originally bare, Si–O–Si-bridged α-quartz SiO2(0001) to which HF has been added at 7.0 per nm², recoil ejection of H2O from the surface, 1.44 nm² cell at 0 K, H2O (no covalent bonds to the surface, O 0.60 Å under the highest atom) kicked as a whole along the outward normal | r2SCAN molecular dynamics (remark: not checked against measurements; may be off, as the trajectory didn't conserve energy well) | outward kinetic energy left to the H2O once it has escaped (estimated after a recoil of 0.8502 eV): 0.03 eV